DFT results

Compound	Functional	Remark	ΔE (surface-bond-breaking vs lowest-energy intact configuration) [eV]
W_6 cluster adsorbed on the α-cristobalite SiO2(101) surface at a coverage of 4.9 single silanols/nm²	r²SCAN+rVV10	this method missed its lab check; reactions weren't searched for, so a lower one may exist	-4.19